First-principles data

- Mg4As2Te (P-6m2): GGA-PBEsol effective mass of electrons 0.12 m₀
- cubic CsPbF3 (Pm-3m): WC effective mass of electrons 0.41 m₀
- BaSrHf2O6 (P4/mmm): GLLB-SC effective mass of electrons 0.55 m₀
- Sr2ScTaO6 (Pmm2): GGA-PBE (remark: doubtful) effective mass of electrons 0.55 m₀
- γ-Y2Si2O7 (P21/c): GGA-PBEsol effective mass of electrons 0.51 m₀
- Li2TaNbSe6 (R3): RPBE effective mass of electrons 0.82 m₀
- H4ScNF4 (I4/mcm), 4 GPa: DFT-LDA effective mass of electrons 0.57 m₀
- PbGa2O4 (Cc), -1.5% equibiaxial strain in (001): DFT-LDA effective mass of electrons 1.09 m₀
- WMoSe4, sheet, -2% biaxial strain in its plane: GGA-PBE effective mass of electrons 0.66 m₀
- CuInC2O6 (R-3): GGA-PBEsol (remark: doubtful: the gap is so narrow that the bands may be inverted) effective mass of electrons 0.73 m₀
- GeSi5 (Imm2), [100]–[001] shear strain: +3.6%: GLLB-SC effective mass of electrons 0.29 m₀
- ordered Ge0.5Si0.5O2 (Cc): GGA-PBEsol effective mass of electrons 0.53 m₀